{"formula": "Pd6Ge2Si", "sg": "P-6", "case": "Ga substituting for Ge (3-fold site), 25% Ga", "xc": "PBE+rVV10L", "density of states within about 0.4 eV of the Fermi energy [states/eV per atom]": 0.278}